Simulation summary

* amorphous Ge44Si23Se33: r²SCAN+rVV10 (remark: a learned potential made the glass; this method failed its lab check; its conductivities tend to be low) AF thermal conductivity at 100 K 0.209 W/(m K), AF thermal conductivity at 150 K 0.230 W/(m K), AF thermal conductivity at 200 K 0.240 W/(m K), AF thermal conductivity at 250 K 0.245 W/(m K), AF thermal conductivity at 400 K 0.251 W/(m K), AF thermal conductivity at 500 K 0.252 W/(m K)